{"compound": "loss of one Au atom from Au(N₂) to give N₂ in the gas phase", "method": "r2SCAN-D4//ωB97X-D3(BJ)", "remark": "not checked against measurements", "BDE at 0 K [eV]": 0.04}
{"compound": "the gas-phase dissociation HfCl3(NEt2) → HfCl2(NEt2) + Cl", "method": "r2SCAN-D4//ωB97X-D3(BJ)", "remark": "not checked against measurements", "BDE at 0 K [eV]": 5.32}
{"compound": "gas-phase dissociation MoCp2(NH2) → MoCp2 + NH2", "method": "PBE0-D3(BJ)//ωB97X-D3(BJ)", "remark": "not checked against measurements", "BDE at 0 K [eV]": 2.25}
{"compound": "cleavage of the CF₂–CF bond in gas-phase C₂F₃", "system": "parent molecule: trifluorovinyl radical", "method": "ωB97M-V//ωB97X-D3(BJ)", "remark": "not checked against measurements", "BDE at 0 K [eV]": 2.67}
{"compound": "gas-phase dissociation CH2SiMe3 → CH3Si(CH)(CH3)2 + H", "system": "parent molecule: trimethylsilylmethyl radical", "method": "CCSD(T)//ωB97X-D3(BJ)", "remark": "not checked against measurements", "BDE at 0 K [eV]": 4.36}
{"compound": "the gas-phase dissociation C2F5Br → CF3CFBr + F", "system": "parent molecule: bromopentafluoroethane", "method": "ωB97M-V//ωB97X-D3(BJ)", "remark": "not checked against measurements", "BDE at 0 K [eV]": 4.97}
{"compound": "gas-phase dissociation Mo(NtBu)Br → MoBr + NtBu", "method": "r2SCAN-D4//ωB97X-D3(BJ)", "remark": "not checked against measurements", "BDE at 0 K [eV]": 4.52}
{"compound": "splitting of a free GeH₂Cl₂ molecule into neutral GeHCl₂ and H fragments", "method": "B2GP-PLYP-D3(BJ)//ωB97X-D3(BJ)", "remark": "not checked against measurements", "BDE at 0 K [eV]": 3.35}
{"compound": "splitting of a free PHBr₂ molecule into neutral PBr₂ and H fragments", "method": "PBE0-D3(BJ)//ωB97X-D3(BJ)", "remark": "not checked against measurements", "BDE at 0 K [eV]": 2.90}
{"compound": "gas-phase dissociation SiI(OMe)3 → SiI(OMe)2 + OCH3", "method": "r2SCAN-D4//ωB97X-D3(BJ)", "remark": "not checked against measurements", "BDE at 0 K [eV]": 4.74}
{"compound": "splitting of a free RhCl₂(OH) molecule into neutral RhCl(OH) and Cl fragments", "method": "B2GP-PLYP-D3(BJ)//ωB97X-D3(BJ)", "remark": "not checked against measurements; a ground state's spin is unsure", "BDE at 0 K [eV]": 2.45}
{"compound": "splitting of a free MoCl₂(CO)₃ molecule into neutral MoCl(CO)₃ and Cl fragments", "method": "ωB97M-V//ωB97X-D3(BJ)", "remark": "not checked against measurements; a ground state's spin is unsure", "BDE at 0 K [eV]": 3.08}
{"compound": "the gas-phase dissociation GaHEt2 → GaEt2 + H", "method": "r2SCAN-D4//ωB97X-D3(BJ)", "remark": "not checked against measurements", "BDE at 0 K [eV]": 3.29}
{"compound": "cleavage of the SnCl₃–SiH₃O bond in gas-phase SnCl₃(OSiH₃)", "method": "PBE0-D3(BJ)//ωB97X-D3(BJ)", "remark": "not checked against measurements", "BDE at 0 K [eV]": 3.59}
{"compound": "fragmentation of LaCl into lanthanum and chlorine atoms in the vapor phase", "method": "CCSD(T)//ωB97X-D3(BJ)", "remark": "not checked against measurements; includes a large, rough spin-orbit shift; a ground state's spin is unsure; spin-contaminated; an atom's spin-orbit lowering may be too small", "BDE at 0 K [eV]": 5.00}
{"compound": "cleavage of the In(O₂CH)–O₂CH bond in gas-phase In(O₂CH)₂", "method": "PBE0-D3(BJ)//ωB97X-D3(BJ)", "remark": "not checked against measurements", "BDE at 0 K [eV]": 2.08}
{"compound": "gas-phase dissociation GeMe3(iPr) → GeMe3 + iPr", "method": "ωB97M-V//ωB97X-D3(BJ)", "remark": "not checked against measurements", "BDE at 0 K [eV]": 3.14}
{"compound": "gas-phase dissociation SeCl(NEtMe) → SeCl + NEtMe", "method": "ωB97M-V//ωB97X-D3(BJ)", "remark": "not checked against measurements", "BDE at 0 K [eV]": 2.27}
{"compound": "cleavage of the Pt(CO)(PH₃)–CO bond in gas-phase Pt(CO)₂(PH₃)", "method": "PBE0-D3(BJ)//ωB97X-D3(BJ)", "remark": "not checked against measurements", "BDE at 0 K [eV]": 1.19}
{"compound": "splitting of a free PbH₃ molecule into neutral PbH₂ and H fragments", "method": "r2SCAN-D4//ωB97X-D3(BJ)", "remark": "not checked against measurements", "BDE at 0 K [eV]": 1.44}
{"compound": "cleavage of the Ru(CO)₃–PF₃ bond in gas-phase Ru(CO)₃(PF₃)", "method": "r2SCAN-D4//ωB97X-D3(BJ)", "remark": "not checked against measurements", "BDE at 0 K [eV]": 1.76}
{"compound": "gas-phase dissociation SiH3(nPr) → SiH2(nPr) + H", "method": "ωB97M-V//ωB97X-D3(BJ)", "remark": "not checked against measurements", "BDE at 0 K [eV]": 3.96}
{"compound": "splitting of a free AlCl(NiPr₂) molecule into neutral Al(NiPr₂) and Cl fragments", "method": "PBE0-D3(BJ)//ωB97X-D3(BJ)", "remark": "not checked against measurements", "BDE at 0 K [eV]": 3.40}
{"compound": "gas-phase dissociation Hf(OMe)4(NHMe2) → Hf(OMe)4 + HNMe2", "method": "r2SCAN-D4//ωB97X-D3(BJ)", "remark": "not checked against measurements", "BDE at 0 K [eV]": 0.76}
{"compound": "splitting of a free AlBr₂I molecule into neutral AlBrI and Br fragments", "method": "B2GP-PLYP-D3(BJ)//ωB97X-D3(BJ)", "remark": "not checked against measurements", "BDE at 0 K [eV]": 4.10}
{"compound": "gas-phase dissociation AlH(NMe2) → Al(NMe2) + H", "method": "CCSD(T)//ωB97X-D3(BJ)", "remark": "not checked against measurements", "BDE at 0 K [eV]": 1.76}
{"compound": "gas-phase dissociation Cu(hfac) → Cu + hfac", "system": "hfac: hexafluoroacetylacetonato", "method": "B2GP-PLYP-D3(BJ)//ωB97X-D3(BJ)", "remark": "not checked against measurements", "BDE at 0 K [eV]": 3.94}
{"compound": "the gas-phase dissociation MeOCH2CH2OMe → CH3OCHCH2OCH3 + H", "system": "parent molecule: 1,2-dimethoxyethane", "method": "r2SCAN-D4//ωB97X-D3(BJ)", "remark": "not checked against measurements", "BDE at 0 K [eV]": 3.75}
{"compound": "gas-phase dissociation Si(nPr)Cl3 → SiCl3 + nPr", "method": "PBE0-D3(BJ)//ωB97X-D3(BJ)", "remark": "not checked against measurements", "BDE at 0 K [eV]": 3.72}
{"compound": "the gas-phase dissociation Si(SiCl3)Cl2 → SiCl2 + SiCl3", "method": "PBE0-D3(BJ)//ωB97X-D3(BJ)", "remark": "not checked against measurements", "BDE at 0 K [eV]": 1.69}
{"compound": "the gas-phase dissociation Zr(MeCp)Me(OMe) → Zr(MeCp)Me + OCH3", "method": "ωB97M-V//ωB97X-D3(BJ)", "remark": "not checked against measurements", "BDE at 0 K [eV]": 5.13}
{"compound": "cleavage of the MoBr₂(CO)–CO bond in gas-phase MoBr₂(CO)₂", "method": "CCSD(T)//ωB97X-D3(BJ)", "remark": "not checked against measurements", "BDE at 0 K [eV]": 1.71}